Computed values

formula & symmetry & functional & result \\
\hline
orthorhombic Co$_2$P & - & DFT (r2SCAN) & electrons per atom (filled shells, Co 3d) 7.9; band centre from the Fermi level (filled shells, Co 3d) -2.37 eV; electrons per atom (filled shells, P 3p) 3.7; band centre from the Fermi level (filled shells, P 3p) -5.92 eV \\
AgLaCa & I4mm & DFT (r2SCAN) & electrons per atom (filled shells, La 5d) 2.5; band centre from the Fermi level (filled shells, La 5d) -1.09 eV; electrons per atom (filled shells, La 4f) 0.1; band centre from the Fermi level (filled shells, La 4f) -1.16 eV; electrons per atom (filled shells, Ag 4d) 9.8; band centre from the Fermi level (filled shells, Ag 4d) -5.06 eV \\
RhCoLaSi$_2$ & I-4m2 & DFT (r2SCAN) & electrons per atom (filled shells, Rh 4d) 8.4; band centre from the Fermi level (filled shells, Rh 4d) -3.32 eV; electrons per atom (filled shells, Si 3p) 2.9; band centre from the Fermi level (filled shells, Si 3p) -3.41 eV \\
RhPt2Zn & P4/mmm & DFT (r2SCAN) & electrons per atom (filled shells, Rh 4d) 8.4; band centre from the Fermi level (filled shells, Rh 4d) -2.37 eV; electrons per atom (filled shells, Pt 5d) 9.0; band centre from the Fermi level (filled shells, Pt 5d) -3.54 eV; electrons per atom (filled shells, Zn 3d) 10; band centre from the Fermi level (filled shells, Zn 3d) -7.22 eV \\
TiIr3Al2 & P4/mmm & DFT (r2SCAN) & electrons per atom (filled shells, Ti 3d) 2.8; band centre from the Fermi level (filled shells, Ti 3d) -2.72 eV; electrons per atom (filled shells, Ir 5d) 8.1; band centre from the Fermi level (filled shells, Ir 5d) -3.50 eV; electrons per atom (filled shells, Al 3p) 2.2; band centre from the Fermi level (filled shells, Al 3p) -5.02 eV \\
Ni$_4$Sr$_3$P$_4$ & Immm & DFT (r2SCAN) & electrons per atom (filled shells, Ni 3d) 9.0; band centre from the Fermi level (filled shells, Ni 3d) -1.86 eV; electrons per atom (filled shells, P 3p) 4.2; band centre from the Fermi level (filled shells, P 3p) -3.72 eV \\
Rb2AgSb & Cmcm & r2SCAN+rVV10 & electrons per atom (filled shells, Sb 5p) 4.5; band centre from the valence band top (filled shells, Sb 5p) -0.82 eV \\
Sn$_2$CoTi$_6$ & P-62m & DFT (r2SCAN) & electrons per atom (filled shells, Ti 3d) 2.9; band centre from the Fermi level (filled shells, Ti 3d) -1.44 eV; electrons per atom (filled shells, Co 3d) 7.9; band centre from the Fermi level (filled shells, Co 3d) -2.34 eV; electrons per atom (filled shells, Sn 5s) 1.4; band centre from the Fermi level (filled shells, Sn 5s) -8.06 eV \\
CsCr2ThO8 & P-1 & r2SCAN+U & electrons per atom (filled shells, Th 5f) 0.6; band centre from the valence band top (filled shells, Th 5f) -3.84 eV; electrons per atom (filled shells, O 2p) 4.7; band centre from the valence band top (filled shells, O 2p) -4.03 eV \\
AuCeCsS$_3$ & P2$_1$/m & r2SCAN+rVV10 & electrons per atom (filled shells, Cs 5p) 6.0; band centre from the valence band top (filled shells, Cs 5p) -8.03 eV; electrons per atom (filled shells, Au 5d) 9.6; band centre from the valence band top (filled shells, Au 5d) -3.46 eV; electrons per atom (filled shells, Ce 5d) 2.2; electrons per atom (filled shells, Ce 4f) 1.0 \\
PdZnLa$_2$O$_6$ & P2$_1$/c & DFT (r2SCAN) & electrons per atom (filled shells, La 5d) 1.1; band centre from the valence band top (filled shells, La 5d) -2.81 eV; electrons per atom (filled shells, La 4f) 0.2; band centre from the valence band top (filled shells, La 4f) -1.87 eV; electrons per atom (filled shells, Zn 3d) 9.9; band centre from the valence band top (filled shells, Zn 3d) -4.86 eV \\
Pd$_3$NiSb$_2$ & Ibam & DFT (r2SCAN) & electrons per atom (filled shells, Ni 3d) 8.9; band centre from the Fermi level (filled shells, Ni 3d) -1.88 eV; electrons per atom (filled shells, Pd 4d) 9.4; band centre from the Fermi level (filled shells, Pd 4d) -3.28 eV; electrons per atom (filled shells, Sb 5s) 1.6; band centre from the Fermi level (filled shells, Sb 5s) -10.13 eV \\
Ti2V4Ga3C3 & C2/c & DFT (r2SCAN) & electrons per atom (filled shells, Ti 3d) 2.9; band centre from the Fermi level (filled shells, Ti 3d) -2.63 eV; electrons per atom (filled shells, V 3d) 3.9; band centre from the Fermi level (filled shells, V 3d) -2.63 eV; electrons per atom (filled shells, Ga 4s) 1.2; band centre from the Fermi level (filled shells, Ga 4s) -6.53 eV \\
Rh$_2$Co$_3$Ca$_2$B$_4$ & Fmmm & DFT (r2SCAN) & electrons per atom (filled shells, Co 3d) 7.9; band centre from the Fermi level (filled shells, Co 3d) -1.85 eV; electrons per atom (filled shells, Rh 4d) 8.3; band centre from the Fermi level (filled shells, Rh 4d) -2.89 eV; electrons per atom (filled shells, B 2p) 2.6; band centre from the Fermi level (filled shells, B 2p) -3.38 eV \\
PtIrRuNi & P4mm & DFT (r2SCAN) & electrons per atom (filled shells, Ni 3d) 8.8; band centre from the Fermi level (filled shells, Ni 3d) -1.96 eV; electrons per atom (filled shells, Ru 4d) 7.2; band centre from the Fermi level (filled shells, Ru 4d) -3.34 eV; electrons per atom (filled shells, Ir 5d) 7.8; band centre from the Fermi level (filled shells, Ir 5d) -3.91 eV \\
Ti2VAlC & P4/mmm & DFT (r2SCAN) & electrons per atom (filled shells, C 2p) 3.4; band centre from the Fermi level (filled shells, C 2p) -3.96 eV \\
In$_4$Sr$_4$Ba$_3$ & Immm & DFT (r2SCAN) & electrons per atom (filled shells, Ba 5p) 6.0; band centre from the Fermi level (filled shells, Ba 5p) -14.34 eV; electrons per atom (filled shells, In 5s) 1.6; band centre from the Fermi level (filled shells, In 5s) -4.89 eV; electrons per atom (filled shells, In 5p) 3.3; band centre from the Fermi level (filled shells, In 5p) -0.75 eV \\
IrSrIO$_6$ & P312 & DFT (r2SCAN) & electrons per atom (filled shells, Ir 5d) 6.9; band centre from the valence band top (filled shells, Ir 5d) -2.54 eV; electrons per atom (filled shells, I 5p) 1.6; band centre from the valence band top (filled shells, I 5p) -7.88 eV; electrons per atom (filled shells, O 2p) 4.9; band centre from the valence band top (filled shells, O 2p) -4.32 eV \\
GeTeSe & P1 & r2SCAN+rVV10 & electrons per atom (filled shells, Ge 4s) 1.4; band centre from the valence band top (filled shells, Ge 4s) -9.80 eV; electrons per atom (filled shells, Ge 4p) 2.4; electrons per atom (filled shells, Te 5s) 1.8; band centre from the valence band top (filled shells, Te 5s) -11.11 eV; electrons per atom (filled shells, Te 5p) 4.1 \\
Ta$_4$CsS$_8$ & R-3m & r2SCAN+rVV10 & electrons per atom (filled shells, Cs 5p) 6.0; band centre from the Fermi level (filled shells, Cs 5p) -9.43 eV; electrons per atom (filled shells, Ta 5d) 3.8; electrons per atom (filled shells, S 3p) 4.5; band centre from the Fermi level (filled shells, S 3p) -4.30 eV \\
Ti$_3$O$_5$ & P2/c & r2SCAN+U & electrons per atom (filled shells, Ti 3d) 2.0; band centre from the valence band top (filled shells, Ti 3d) -4.26 eV; electrons per atom (filled shells, O 2p) 5.0; band centre from the valence band top (filled shells, O 2p) -5.12 eV \\
AgPt$_5$Y$_6$ & Immm & DFT (r2SCAN) & electrons per atom (filled shells, Y 4d) 2.1; band centre from the Fermi level (filled shells, Y 4d) -2.89 eV; electrons per atom (filled shells, Pt 5d) 9.0; band centre from the Fermi level (filled shells, Pt 5d) -3.49 eV; electrons per atom (filled shells, Ag 4d) 9.7; band centre from the Fermi level (filled shells, Ag 4d) -5.52 eV \\
Ba3InHf2O9 & P-3m1 & DFT (r2SCAN) & electrons per atom (filled shells, Ba 5p) 5.9; band centre from the Fermi level (filled shells, Ba 5p) -10.49 eV; electrons per atom (filled shells, In 5s) 0.5; band centre from the Fermi level (filled shells, In 5s) -4.88 eV; electrons per atom (filled shells, In 5p) 0.7; band centre from the Fermi level (filled shells, In 5p) -2.95 eV \\
Au$_2$La$_3$Ca & Pmc2$_1$ & DFT (r2SCAN) & electrons per atom (filled shells, La 5d) 2.4; band centre from the Fermi level (filled shells, La 5d) -1.53 eV; electrons per atom (filled shells, La 4f) 0.1; band centre from the Fermi level (filled shells, La 4f) -1.66 eV; electrons per atom (filled shells, Au 5d) 9.5; band centre from the Fermi level (filled shells, Au 5d) -4.91 eV \\
Sn$_3$Zr$_5$O & P6$_3$/mcm & DFT (r2SCAN) & electrons per atom (filled shells, Zr 4d) 3.0; band centre from the Fermi level (filled shells, Zr 4d) -2.14 eV; electrons per atom (filled shells, Sn 5s) 1.3; band centre from the Fermi level (filled shells, Sn 5s) -8.14 eV; electrons per atom (filled shells, Sn 5p) 3.0; band centre from the Fermi level (filled shells, Sn 5p) -2.92 eV \\
V$_2$YGe$_2$ & I4/mmm & DFT (r2SCAN) & electrons per atom (filled shells, Ge 4p) 3.1; band centre from the Fermi level (filled shells, Ge 4p) -3.16 eV \\
Ga$_2$Rh$_4$NiFe & P4/mmm & DFT (r2SCAN) & electrons per atom (filled shells, Fe 3d) 6.4; band centre from the Fermi level (filled shells, Fe 3d) -4.19 eV; electrons per atom (filled shells, Ni 3d) 8.7; band centre from the Fermi level (filled shells, Ni 3d) -2.28 eV; electrons per atom (filled shells, Rh 4d) 8.4; band centre from the Fermi level (filled shells, Rh 4d) -3.07 eV \\
KNa4BiO5 & C2/m & DFT (r2SCAN) & electrons per atom (filled shells, O 2p) 5.2; band centre from the valence band top (filled shells, O 2p) -1.12 eV \\
ScBeRbSe$_3$ & Cmcm & r2SCAN+rVV10 & electrons per atom (filled shells, Rb 4p) 6.0; band centre from the valence band top (filled shells, Rb 4p) -10.74 eV; electrons per atom (filled shells, Sc 3d) 1.6; electrons per atom (filled shells, Se 4p) 4.7; band centre from the valence band top (filled shells, Se 4p) -2.23 eV \\
Sc$_5$GeO$_5$ & C2/m & DFT (r2SCAN) & electrons per atom (filled shells, Sc 3d) 1.5; band centre from the Fermi level (filled shells, Sc 3d) -4.33 eV; electrons per atom (filled shells, Ge 4s) 1.3; band centre from the Fermi level (filled shells, Ge 4s) -9.49 eV; electrons per atom (filled shells, Ge 4p) 3.4; band centre from the Fermi level (filled shells, Ge 4p) -2.57 eV \\
C$_9$H$_8$N$_2$O & P-1 & r2SCAN+rVV10 & electrons per atom (filled shells, C 2p) 2.7; band centre from the valence band top (filled shells, C 2p) -4.82 eV; electrons per atom (filled shells, H 1s) 0.7; band centre from the valence band top (filled shells, H 1s) -5.61 eV; electrons per atom (filled shells, O 2p) 4.6; band centre from the valence band top (filled shells, O 2p) -3.66 eV \\
Pd$_{12}$Cr$_3$V & P4/mmm & DFT (r2SCAN) & electrons per atom (filled shells, V 3d) 3.7; band centre from the Fermi level (filled shells, V 3d) -1.99 eV; electrons per atom (filled shells, Cr 3d) 4.8; band centre from the Fermi level (filled shells, Cr 3d) -1.82 eV; electrons per atom (filled shells, Pd 4d) 9.3; band centre from the Fermi level (filled shells, Pd 4d) -2.89 eV \\